Simulation summary

When a surface O atom (bonded to 2 H and Hf; donating an H bond to O; 0.2 Å above the adsorbate-free surface's top heavy atom) beside intact adsorbed W(CO)6 on OH-terminated m-HfO2(-111) (terminal OH: 2.3 nm⁻², bridging OH: 2.3 nm⁻²) (areal coverage of 0.76 per square nanometer) is calculated with r²SCAN ΔSCF on r²SCAN+rVV10 geometries (remark: its lab check passed, but had no case like this; a bond of the surface opens), the oxygen 1s ionisation energy referred to the adsorbate-free surface's vacuum level after calibration against a single measured line is 539.54 eV, the ΔBE(O 1s) vs. the substrate peak is 4.33 eV, the initial-state component of the O 1s binding energy shift with respect to the substrate line is 2.32 eV and the screening component of the substrate-referenced oxygen 1s binding-energy shift is 2.01 eV.
When a surface O atom (bonded to H and Si, and to Al of the adsorbate; 0.2 Å above the adsorbate-free surface's top heavy atom) beside the adsorbed product of the step O-SiMe3* + Al2Me6 → O-Al2Me5* + SiMe4 (earlier: SiMe3(NMe2) binds at O-H and loses NMe2 as HNMe2) on α-cristobalite SiO2(101) with 4.9 Q³ silanols/nm² (areal coverage of 0.61 per square nanometer) is calculated with HSE06 ΔSCF on r²SCAN+rVV10 geometries (remark: its lab check passed, but had no case like this; the product may have lower forms), the oxygen 1s ionisation energy referred to the adsorbate-free surface's vacuum level after calibration against a single measured line is 540.03 eV and the ΔBE(O 1s) vs. the substrate peak is 2.08 eV.
We ran HSE06 ΔSCF on r²SCAN+rVV10 geometries on a surface O atom (bonded to 3 Al; accepting an H bond from O; 2.9 Å below the adsorbate-free surface's top heavy atom) beside intact adsorbed WF6 on OH-terminated amorphous Al2O3 (7.2 OH nm⁻²) (areal coverage of 0.90 per square nanometer) (remark: its lab check passed, but had no case like this; one small patch, and a learned potential made the glass; the surface is metastable, as it has a lower form; a bond of the surface opens) and found that its oxygen 1s ionisation energy referred to the adsorbate-free surface's vacuum level after calibration against a single measured line is 535.96 eV and its ΔBE(O 1s) vs. the substrate peak is -0.03 eV.
We ran r²SCAN ΔSCF on r²SCAN+rVV10 geometries on a surface O atom (bonded to Ga, Zn and In, and to Hf of the adsorbate; 1.7 Å below the adsorbate-free surface's top heavy atom) beside intact adsorbed Hf(NMe2)4 on pristine am-InGaZnO4 surface (areal coverage of 0.86 per square nanometer) (remark: its lab check passed, but had no case like this; one small patch, and a learned potential made the glass; partly dissociated, with a bond stretched by over 18%) and found that its oxygen 1s ionisation energy referred to the adsorbate-free surface's vacuum level after calibration against a single measured line is 536.00 eV, its ΔBE(O 1s) vs. the substrate peak is -0.04 eV, its initial-state component of the O 1s binding energy shift with respect to the substrate line is 0.09 eV and its screening component of the substrate-referenced oxygen 1s binding-energy shift is -0.13 eV.
We ran PBEsol ΔSCF on r²SCAN+rVV10 geometries on a surface O atom (bonded to 3 Ru, and to Si of the adsorbate; 0.2 Å above the adsorbate-free surface's top heavy atom) beside reacted SiH(NMe2)3 (split into C6H18N3Si (on O) and H (on Ru)) on Ru(0001), with a quarter layer of O in hcp hollows (2×2) (coverage 0.99 per nm²) (remark: its lab check passed, but had no case like this; other products may be lower) and found that its O 1s binding energy (referenced to the Fermi level, calibrated to one measured line) is 531.54 eV.
When a surface O atom (bonded to 3 Ir, and to Al of the adsorbate; 0.1 Å above the adsorbate-free surface's top heavy atom) beside intact adsorbed AlMe2(OiPr) on Ir(111), with a quarter layer of O in fcc hollows (2×2) (coverage 0.98 per nm²) is calculated with RPBE ΔSCF on r²SCAN+rVV10 geometries (remark: its lab check passed, but had no case like this; at best metastable, as a reacted form is lower), the O 1s binding energy (referenced to the Fermi level, calibrated to one measured line) is 530.57 eV.
When an O atom (bonded to C; one of 6 alike) of gaseous hexacarbonylchromium (Cr(CO)6) (single molecule in vacuum) is calculated with HSE06 ΔSCF on r²SCAN+rVV10 geometries, the O 1s BE (vs. E_vac, one-point calibration to experiment) is 539.91 eV and the ΔBE(O 1s) vs. gas-phase H2O (reference O bonded to 2 H) is 0.01 eV.
When an O atom (in CO; bonded to C) of reacted COS (split into CO (on Ni) and S (on Al and Ni)) on pristine NiAl(110) (areal coverage of 1.08 per square nanometer) is calculated with RPBE ΔSCF on r²SCAN+rVV10 geometries (remark: its lab check passed, but had no case like this; other products may be lower), the O 1s binding energy (referenced to the Fermi level, calibrated to one measured line) is 532.34 eV.
When an O atom (bonded to C) of intact adsorbed CO2 on bare Si(100) in the p(2×2) buckled-dimer reconstruction (areal coverage of 0.85 per square nanometer) is calculated with r²SCAN ΔSCF on r²SCAN+rVV10 geometries (remark: less sure, as electrons probably drifted into a level that the hole pulls down), the oxygen 1s ionisation energy referred to the adsorbate-free surface's vacuum level after calibration against a single measured line is 536.13 eV.
We ran PBEsol ΔSCF on r²SCAN+rVV10 geometries on a surface O atom (bonded to Zn, and to Zr of the adsorbate; accepting an H bond from O; 0.5 Å above the adsorbate-free surface's top heavy atom) beside the adsorbed product of the step O-H* + Zr(NMe2)4 → O-Zr(NMe2)3* + HNMe2 on hydroxyl-terminated wurtzite ZnO(0001) with bridging OH at a surface density of 5.6 nm⁻² (areal coverage of 0.92 per square nanometer) (remark: its lab check passed, but had no case like this; the slab has an unscreened polarization field; the slab's own field lowers the top's lines by roughly 0.2 eV against the substrate's; the product may have lower forms) and found that its oxygen 1s ionisation energy referred to the adsorbate-free surface's vacuum level after calibration against a single measured line is 532.77 eV and its ΔBE(O 1s) vs. the substrate peak is -0.75 eV.
When an O atom (bonded to 2 Si of the surface) of adsorbed atomic O on clean (0001) surface of β-Si3N4 (areal coverage of 0.67 per square nanometer) is calculated with PBEsol ΔSCF on r²SCAN+rVV10 geometries (remark: its lab check passed, but had no case like this; the surface is metastable, as it has a lower form; a bond of the surface opens), the oxygen 1s ionisation energy referred to the adsorbate-free surface's vacuum level after calibration against a single measured line is 537.30 eV.
We ran PBEsol ΔSCF on r²SCAN+rVV10 geometries on an O atom (bonded to S, and to Rh of the surface) of intact adsorbed SO2 on pristine Rh(111) (areal coverage of 1.01 per square nanometer) and found that its O 1s binding energy (referenced to the Fermi level, calibrated to one measured line) is 530.32 eV.
When an O atom (bonded to 1 Ti at 1.85 Å and 2 Zr at 2.11 to 2.29 Å; 1.1 Å from the defect's centre; 2.0 Å into the monoclinic ZrO2(010) from the electrode's outer plane) at an O vacancy (2.0 Å into the monoclinic ZrO2(010) from the electrode's outer plane) in a stack of TiN(001)/m-ZrO2(010)/TiN(001) stack with 5.5 extra O atoms per nm² is calculated with LAK ΔSCF on r²SCAN geometries (remark: atoms' shifts narrowly missed their lab check; one small model of the interface; includes a wider rearrangement of the stack; atoms move off their sites; the defect has rebonded away from its first site; the oxide's binding energies are probably too high), the O 1s binding energy relative to the Fermi level, calibrated to one measured line is 530.06 eV.
When a surface O atom (bonded to 3 Zr; 2.8 Å below the surface's top heavy atom; one of 3 alike) of surface-hydroxylated m-ZrO2(-111) (4.5 OH_br/nm²) is calculated with HSE06 ΔSCF on r²SCAN+rVV10 geometries (remark: its lab check passed, but had no case like this), the O 1s BE (vs. E_vac, one-point calibration to experiment) is 534.15 eV and the ΔBE(O 1s) vs. the substrate peak is -0.49 eV.
We ran RPBE ΔSCF on r²SCAN+rVV10 geometries on an O atom (in Cl2MoO; bonded to Mo, and to W of the surface) of the adsorbed product of the step MoO2Cl2 → MoOCl2* + O* on bare W(110) (coverage 0.88 per nm²) (remark: its lab check passed, but had no case like this; the product may have lower forms) and found that its O 1s binding energy (referenced to the Fermi level, calibrated to one measured line) is 530.06 eV.